| Compound | Case | Functional | Remark | Result |
|---|---|---|---|---|
| (0001)-oriented β-Si3N4 with 6.0 NH2 and 6.0 NH surface species per nm² | band of the umbrella of CH3 bonded to N (mixed with the antisymmetric deformation of CH3 bonded to N; 4 modes per cell) at the reacting site after the step N-H* + SiMe2(NMe2)2 → N-SiMe(NMe2)2* + CH4, cell area 1.5 nm² | rev-vdW-DF2 | such values missed their lab check in r2SCAN+rVV10; the product may have lower forms | harmonic wavenumber (intensity-weighted mean) 1415 cm-1 |
| gaseous V(NH2) | name: amidovanadium | ωB97X-D3(BJ) | - | harmonic wavenumber (mode 1 of 6 in ascending order) 469 cm-1; harmonic wavenumber (mode 2 of 6 in ascending order) 507 cm-1; harmonic wavenumber (mode 3 of 6 in ascending order) 664 cm-1; harmonic wavenumber (mode 4 of 6 in ascending order) 1564 cm-1; harmonic wavenumber (mode 5 of 6 in ascending order) 3544 cm-1; harmonic wavenumber (mode 6 of 6 in ascending order) 3632 cm-1 |
| silicon (100)-(2×1) surface with one OH group and one hydrogen atom per dimer and the groups lined up on one side of the row | band of the Si-H stretch of SiH bonded to three Si (one mode per cell) at the reacting site after the step O-H* + HfCl4 → O-HfCl3* + HCl, cell area 1.2 nm² | r2SCAN+rVV10 | the product may have lower forms | harmonic wavenumber 2189 cm-1; anharmonic wavenumber (Morse estimate) 2111 cm-1; harmonic wavenumber with D in place of H 1574 cm-1 |
| α-cristobalite SiO2(101) with a single-silanol density of 4.9 nm⁻² | band of the antisymmetric C-H stretch of CH2 bonded to C and Si (mixed with the antisymmetric C-H stretch of CH2 bonded to two C; one mode per cell) at the reacting site after the step O-H* + Si(nPr)(OMe)3 → O-Si(nPr)(OMe)2* + MeOH, cell area 1.6 nm² | rev-vdW-DF2 | such values missed their lab check in r2SCAN+rVV10; the product may have lower forms | harmonic wavenumber 2954 cm-1 |